Calculated properties

r2SCAN+rVV10 predicts that the 180° domain wall on (10-10) in wurtzite BeO (the zigzag inversion boundary IDB*, at -2% biaxial strain across the polar axis) (remark: not checked against measurements; small changes of the gap are unreliable) has a calculated band gap (of a single domain, on the supercell's k-mesh) of 8.84 eV, a calculated band gap (with the walls, on the supercell's k-mesh) of 8.84 eV, a ΔE$_{v}$ (relative to single domain) of -0.02 eV and a ΔE$_{c}$ relative to a single domain of -0.02 eV.
HSE06 on r2SCAN+rVV10 geometries predicts that Sb-doped m-Hf$_{0.5}$Zr$_{0.5}$O$_{2}$ (P21/c), 6.25 cat% Sb, with 1.56% compensating O vacancies (zero external stress, random alloy modelled by one Hf$_{15}$Zr$_{15}$Sb$_{2}$O$_{63}$ SQS) (remark: not checked against measurements) has a calculated band gap (counting any defect levels) of 3.06 eV.